Calculated properties

Nb2WMoSe8 (Pmm2) | GFN1-xTB (tight binding) (remark: doubtful: it relaxed to a cell whose proportions differ from the given one's by over 8%) | N(E) within ~0.4 eV of EF: 0.581 states/eV per atom